Computed values

According to DFT-PBEsol, Mg₂PbSiSb₄ in I4̄ has an atomic volume of 33 Å³ per atom.
At the hybrid DFT (HSE06) level, Mg₄GeS₅ in I4 shows an effective mass of electrons of 0.17 m₀.